With AM05, we obtain for PbZr3O4F6 (space group Fm-3m, No. 225) (16 GPa) a calculated minimum direct band gap of 3.342 eV.
With PBE+U, we obtain for Na4Ag2Mn3O6 (space group C2/c) an atomic volume of 14.9 Å³ per atom.
Calculations on ordered ZnS0.5Se0.5 (space group Cm, No. 8) (+0.5% (100) biaxial strain) with Stillinger-Weber (force field) yield an E_strain of 0.480 meV atom⁻¹ and a ⟨σ∥⟩ (tension positive) of 0.723 GPa.
Calculations on Ni5Zn4Ga (space group P4/m, No. 83) (uniaxially strained by -3.6% along [001], zero transverse strain) with DFT (r2SCAN) yield a DOS near EF (about ±0.2 eV) of 0.407 states/eV per atom, an E_strain of 11.56 meV atom⁻¹ and a uniaxial stress (tension positive) of -9.692 GPa.
Calculations on In3AlGa2N6 (space group P31m) (+3% uniaxial strain along [0001], other dimensions held) with MACE-MPA-0 (machine-learned potential) yield an E_strain of 10.91 meV atom⁻¹ and a uniaxial stress (tension positive) of 8.380 GPa.
Calculations on CsCl (space group Fm-3m) (on the lattice of RbCl) with PW91 yield a calculated energy band gap of 5.06 eV. In the lab, unstrained CsCl (Pm-3m) shows a band gap of 8.2 eV.
With DFT (LDA), we obtain for ordered PbS0.5Te0.5 (space group R-3m, No. 166) an atomic volume of 28.1 Å³ per atom.
Calculations on hexagonal close-packed lithium with DFT (PBEsol) yield a DOS near EF (about ±0.2 eV) of 0.488 states/eV per atom and a ⟨vF⟩ of 7.628 10⁵ m/s.
Calculations on TaMoP2Cl2 (space group P-6m2) with PBE+D3(BJ) yield a formation energy from the elements of -0.44 eV per atom.
Calculations on niobium tetrachloride (space group C2/m, No. 12) (0.5 GPa) with PBE+D3(BJ) yield a maximum first-shell bond length around chlorine of 2.528 Å and a (V − V0)/V0 of -2.940 %.
Calculations on Ti3Ni2Al4 (space group C222, No. 21) with EAM (force field) (remark: doubtful: it relaxed to a cell whose proportions differ from the given one's by over 8%; without LO-TO splitting) yield a maximum zone-center phonon frequency (no LO-TO splitting) of 297 1/cm.
Calculations on ordered Na2S0.5Se0.5 (space group P4/mmm, No. 123) with PET-MAD-S 1.6 (machine-learned potential) (remark: without LO-TO splitting) yield a maximum zone-center phonon frequency (no LO-TO splitting) of 240 1/cm.